First-principles data

compound & system & theory & remark & core-level C 1s binding-energy shift (relative to C bonded to 3 H and Si in gaseous SiMe3(NC4H8)) [eV] \\
\hline
hydroxylated α-cristobalite SiO$_2$(101) (single silanols, 4.9 OH/nm²) & C atom (in C6H14NSi; bonded to 3 H and Si; one of 2 alike) of the adsorbed product of the step O-H* + SiMe3(NC4H8) → O-SiMe2(NC4H8)* + CH4, surface concentration Γ = 0.61 nm⁻² & HSE06 ΔSCF on r2SCAN+rVV10 geometries & not checked against measurements; the product may have lower forms & 0.36 \\